DFT results

| Crystal | Space group | Functional | Remark | Result |
|---|---|---|---|---|
| Nd2Mn3Cu9P7 | P-6 | r²SCAN | metallic, and in good metals electrons carry most of the heat | ratio of bulk modulus to shear modulus 1.96; speed of sound (longitudinal) 5.37 km/s; shear wave velocity 2.96 km/s; Debye sound velocity vD 3.30 km/s; θ_Debye 402 K; minimum lattice contribution to the thermal conductivity 1.1 W/(m·K) |
| TlNdTe2 | R-3m | r2SCAN+rVV10 | - | n(Tl 6s) per atom summed over filled states 1.9; band center ε_6s − E_VBM of occupied Tl states -5.27 eV; n(Tl 6p) per atom summed over filled states 1.0; n(Nd 5d) per atom summed over filled states 1.9; n(Te 5s) per atom summed over filled states 1.7; band center ε_5s − E_VBM of occupied Te states -11.05 eV |
| yttrium cobalt nickel boride (YCo2NiB) | P4/mmm | r²SCAN | - | L* 75; a* -1; CIELAB yellow-blue coordinate b* 3; C* 3 |
| Y-Ir-Au-In compound Y3IrAu2In3 | P-62m | r²SCAN | - | minimum iridium–indium bond distance d_min 2.77 Å; minimum gold–indium bond distance d_min 2.91 Å; minimum yttrium–iridium bond distance d_min 3.04 Å |
| Rb3In(OH)6 | R-3c | r²SCAN | - | electron effective mass in the ab plane 0.49 m₀; me* along c 0.44 m₀ |
| zirconium nickel silicide (Zr4NiSi4) | C2/m | HSE06 | - | theoretical band gap 0.00 eV |
| Ag2BiTeO6 | R-3 | r²SCAN | - | total magnetic moment per atom 0.07 Bohr magnetons per atom |
| platinum antimonide (Pt2Sb) | Cmc21 | r²SCAN | - | formation energy per atom -0.28 eV/atom |